Computed values

formula, space group, case, method, remark, result
zinc-blende Ge0.5Si0.5, -, point defect Na_{i}, r²SCAN, -, volume that one added Na atom takes up 13.6 Å³; change of the cell's net moment with one Na atom added 0.00 μB
monoclinic TaAlO4, "C2/m, monoclinic", point defect Na_{i}, r²SCAN, -, volume that one added Na atom takes up 2.4 Å³; change of the cell's net moment with one Na atom added 0.00 μB
Ba3Zr2O7, I4/mmm, interstitial Na, r²SCAN, -, volume that one added Na atom takes up 8.0 Å³; change of the cell's net moment with one Na atom added 0.00 μB
tetragonal ordered Mg0.25Hg0.25Zn0.5Se, "I-42m, tetragonal", point defect Na_{i}, r2SCAN+rVV10, -, volume that one added Na atom takes up 21.0 Å³; change of the cell's net moment with one Na atom added 0.00 μB
ZnIn2GeN4, I-42m, interstitial Na, r²SCAN, with one Zn atom pushed out of its site, volume that one added Na atom takes up 23.8 Å³
Sc2O3, R-3c, interstitial Na, r²SCAN, -, volume that one added Na atom takes up 10.7 Å³; change of the cell's net moment with one Na atom added 0.99 μB
keatite (SiO2), P43212, interstitial Na, r²SCAN, -, volume that one added Na atom takes up 38.3 Å³; change of the cell's net moment with one Na atom added 0.00 μB
orthorhombic InMg2SbN4, "Pmn2_1, orthorhombic", point defect Na_{i}, r²SCAN, -, volume that one added Na atom takes up 13.7 Å³; change of the cell's net moment with one Na atom added 0.00 μB